DFT results

α-quartz SiO2 (space group P3221), Zr on Si's site next to interstitial O, charge +1, spin 1/2, about C1 symmetry, nucleus: Si with 4 O at 1.60 to 1.64 Å, 3.52 Å from the atom with the most spin / PBEsol on HSE06 geometries / N↑ − N↓ in the atom's Voronoi cell 0.000 electrons
clean Rh(111) surface, band of the O-C stretch of CH3 bonded to O (one mode per cell) at the reacting site before the step OMe* + H* → MeOH (earlier: MeOH dissociates at a bond to H), cell area 1.0 nm² / r2SCAN+rVV10 / bond length averaged over the stretching bonds 1.427 Å / Cartesian interatomic force constant along the bond 17.6 eV/Å²
zinc-blende InP, Si–Mg complex (SiIn–MgIn), charge 0, Cs symmetry, local vibrational mode: the 4th highest of 12 found about its light atoms / r2SCAN (remark: further local modes may be missing) / harmonic isotopic frequency shift on replacing ²⁴Mg with ²⁶Mg at the defect's Mg site -5.7 1/cm
amorphous ternary oxide containing indium and gallium in a mole ratio of 1 to 2, In atom (neighbours O at 2.09, 2.10, 2.13, 2.30 and 2.38 Å; H at 1.81 Å; nearest metal Ga at 3.00 Å; 1.81 Å from the defect) at interstitial H (charge -1; as H on metal; nearest metals In at 1.8 Å, Ga at 1.9 Å, Ga at 2.6 Å, In at 2.7 Å and Ga at 3.2 Å) / HSE06 ΔSCF on r2SCAN geometries (remark: not checked against measurements; a learned potential made the glass; usually not the lowest form at this charge; without the cell's charged background, about 0.2 eV higher per unit of positive charge) / In 3d BE shift vs. mean In BE of the defect-free film -0.23 eV